Computed values

HSE06@PBE predicts that an ultrathin sheet of In2SeS (R3m) (1 layer) (remark: doubtful) has an E_vac − E_CBM of 4.28 eV.

DFT-PBE predicts that the perovskite barium zirconium sulfide (001) surface (Pnma) (3.5 Å film) has an E_vac − E_CBM of 4.10 eV.

DFT (LDA) predicts that the Sn2CGe (11-20) surface (R3m) (3.9 Å film) has an E_vac − E_CBM of 4.29 eV.

rev-vdW-DF2 predicts that a sheet of alpha-MoCl3 (C2/m) (2 layers) has an E_vac − E_CBM of 5.07 eV.

DFT-PBEsol gives a sheet of In4BrCl3 an E_vac − E_CBM of 2.59 eV.

DFT-PBE predicts that the CsRbF2 (11-20) surface (R-3m) (6.3 Å film) has an E_vac − E_CBM of 1.10 eV.

rSCAN gives the rock-salt magnesium selenide (001) surface (Fm-3m) (10.9 Å film) an E_vac − E_CBM of 3.07 eV.

PBE+D3(BJ) gives an ultrathin sheet of InS (indium monosulfide) (P-6m2) (2 layers) an E_vac − E_CBM of 4.69 eV.

r²SCAN+D3(BJ) gives a sheet of AgP2BiSe6 (R-3) (1 layer) (remark: doubtful) an E_vac − E_CBM of 3.97 eV.

TPSS gives the (111) surface of K2S (Fm-3m) (12.7 Å film) an E_vac − E_CBM of 0.86 eV.

rVV10 predicts that an ultrathin sheet of PbSiCTe (R3m) (2 layers) (remark: doubtful) has an E_vac − E_CBM of 4.04 eV.

DFT-PBEsol predicts that the (11-20) surface of In3NPAs (P3m1) (4.0 Å film) has an E_vac − E_CBM of 3.84 eV.

DFT-PBE predicts that the (010) surface of CdHg2Zn2Te5 (Cm) (8.8 Å film) has an E_vac − E_CBM of 3.40 eV.

DFT-PBEsol predicts that the (010) face of Ge2Sb2Te5 (GST) (Cm) (6.0 Å film) has an E_vac − E_CBM of 3.87 eV.

rev-vdW-DF2 predicts that an ultrathin sheet of BN (boron nitride) (P-6m2) (3 layers) has an E_vac − E_CBM of 1.54 eV. In the lab, BN (cubic, F-43m) shows an electron affinity of -0.3 eV.

SCAN gives the (11-20) face of MgGeN2 (magnesium germanium nitride) (P3m1) (9.6 Å film) an E_vac − E_CBM of 4.00 eV.